compound & case & method & remark & result \\
\hline
reaction Ru(hfac)2(CO)* → Ru(hfac)2* + CO* on Ru(0001) & hfac: hexafluoroacetylacetonate & harmonic transition-state theory on RPBE//rev-vdW-DF2 & a much lower path may exist & log₁₀ of the forward rate constant k$_f$ (s⁻¹) at 200 °C 13.0; log₁₀ of the forward rate constant k$_f$ (s⁻¹) at 300 °C 13.1; log₁₀ of the forward rate constant k$_f$ (s⁻¹) at 400 °C 13.1; base-10 logarithm of the per-site reverse rate constant in s⁻¹ at 300 °C and unit coverages 9.5 \\
bond scission of adsorbed MoF$_2$ that gives MoF* and F* on molybdenum (110) & - & harmonic transition-state theory on RPBE//rev-vdW-DF2 & - & log₁₀ of the forward rate constant k$_f$ (s⁻¹) at 200 °C 5.5; log₁₀ of the forward rate constant k$_f$ (s⁻¹) at 300 °C 6.9; log₁₀ of the forward rate constant k$_f$ (s⁻¹) at 400 °C 8.0; base-10 logarithm of the per-site reverse rate constant in s⁻¹ at 300 °C and unit coverages 7.1 \\
surface decomposition of H$_2$O* to OH* + H* on the Si termination of TiSi$_2$(111) in the C54 phase & - & harmonic transition-state theory on rev-vdW-DF2 & this method missed its lab check on barriers & log₁₀ of the forward rate constant k$_f$ (s⁻¹) at 200 °C 8.2; log₁₀ of the forward rate constant k$_f$ (s⁻¹) at 300 °C 8.9; log₁₀ of the forward rate constant k$_f$ (s⁻¹) at 400 °C 9.4; base-10 logarithm of the per-site reverse rate constant in s⁻¹ at 300 °C and unit coverages 2.3; log10 of the reaction probability per incident gas molecule at 300 °C -3.9 \\
the reaction SiI2N(C(CH3)(NCH3))(CH3)* → SiIN(C(CH3)(NCH3))(CH3)* + I* on Ni/Si-terminated NiSi(111) & - & harmonic transition-state theory on r²SCAN+rVV10//rev-vdW-DF2 & the same calculation in rev-vdW-DF2 missed its lab check on barriers & log₁₀ of the forward rate constant k$_f$ (s⁻¹) at 200 °C 11.0; log₁₀ of the forward rate constant k$_f$ (s⁻¹) at 300 °C 11.2; log₁₀ of the forward rate constant k$_f$ (s⁻¹) at 400 °C 11.4; base-10 logarithm of the per-site reverse rate constant in s⁻¹ at 300 °C and unit coverages 6.0 \\
elementary step MoO(NH$_3$)(OH)* → MoO$_2$(NH$_3$)* + H* on β-Mo$_2$N(001) (Mo/N termination) & - & harmonic transition-state theory on optB88-vdW//rev-vdW-DF2 & the same calculation in rev-vdW-DF2 missed its lab check on barriers & log₁₀ of the forward rate constant k$_f$ (s⁻¹) at 200 °C 6.1; log₁₀ of the forward rate constant k$_f$ (s⁻¹) at 300 °C 7.3; log₁₀ of the forward rate constant k$_f$ (s⁻¹) at 400 °C 8.2; base-10 logarithm of the per-site reverse rate constant in s⁻¹ at 300 °C and unit coverages 0.9 \\
SiHCH2CHCH2* → SiCH2CHCH2* + H* step on the Si-terminated PtSi(011) slab (axes b < a < c) & - & harmonic transition-state theory on r²SCAN+rVV10//rev-vdW-DF2 & the same calculation in rev-vdW-DF2 missed its lab check on barriers & log₁₀ of the forward rate constant k$_f$ (s⁻¹) at 200 °C 6.3; log₁₀ of the forward rate constant k$_f$ (s⁻¹) at 300 °C 7.5; log₁₀ of the forward rate constant k$_f$ (s⁻¹) at 400 °C 8.3; base-10 logarithm of the per-site reverse rate constant in s⁻¹ at 300 °C and unit coverages 4.5 \\
elementary step *WBr → *W + *Br on W(110) & - & harmonic transition-state theory on RPBE//rev-vdW-DF2 & - & log₁₀ of the forward rate constant k$_f$ (s⁻¹) at 200 °C 6.7; log₁₀ of the forward rate constant k$_f$ (s⁻¹) at 300 °C 7.7; log₁₀ of the forward rate constant k$_f$ (s⁻¹) at 400 °C 8.4; base-10 logarithm of the per-site reverse rate constant in s⁻¹ at 300 °C and unit coverages 9.2 \\
BN(a) → B(a) + N(a) dissociation step on the Ir(211) facet & - & harmonic transition-state theory on RPBE//rev-vdW-DF2 & the barrier may be too low, as DFT didn't follow the whole path & log₁₀ of the forward rate constant k$_f$ (s⁻¹) at 200 °C 0.0; log₁₀ of the forward rate constant k$_f$ (s⁻¹) at 300 °C 2.3; log₁₀ of the forward rate constant k$_f$ (s⁻¹) at 400 °C 3.9; base-10 logarithm of the per-site reverse rate constant in s⁻¹ at 300 °C and unit coverages 0.9 \\